amorphous indium gallium zinc oxide with an atomic ratio of In:Ga:Zn = 4:2:3, O atom (neighbours Ga at 1.83 Å (which has 4 O), Zn at 1.88 Å (4 O), In at 2.02 Å (5 O)), quenched sample no. 2, free of defects, convolved with a 1 eV broadening function, energies calibrated on the observed peak of ZnO | r2SCAN with half a core hole (remark: such values missed their lab check; a learned potential made the glass) | oxygen K-edge XAS onset (0.25 Mb cross-section threshold): 531.96 eV | intensity-weighted mean energy of the O K-edge absorption (528–548 eV): 539.18 eV | position of the 1st of 4 absorption peaks at the O K edge: 533.5 eV | O K-edge XAS peak position (peak 2 of 4): 536.9 eV | oxygen K-edge NEXAFS peak position (3rd peak out of 4): 538.7 eV | position of the 4th of 4 absorption peaks at the O K edge: 544.8 eV
low-density a-InGaZnO4 (ρ = 5.53 g/cm³), O atom (neighbours Zn at 1.88 Å (which has 3 O), Ga at 1.89 Å (4 O), Zn at 2.07 Å (4 O), Zn at 2.09 Å (4 O); 2.21 Å from the defect) at an O vacancy (charge +2; the missing O was bonded to 2 Ga and 3 Zn; nearest metals Zn at 2.1 Å, Ga at 2.2 Å, Zn at 2.4 Å, Zn at 2.4 Å and Ga at 2.8 Å), broadening of 1 eV, energy axis shifted so the ZnO peak matches experiment | LAK with a full core hole on r2SCAN geometries (remark: such values missed their lab check; a learned potential made the glass; includes a lasting rearrangement of the glass) | oxygen K-edge XAS onset (0.25 Mb cross-section threshold): 532.66 eV | intensity-weighted mean energy of the O K-edge absorption (528–548 eV): 538.54 eV | position of the 1st of 2 absorption peaks at the O K edge: 534.8 eV | O K-edge XAS peak position (peak 2 of 2): 541.8 eV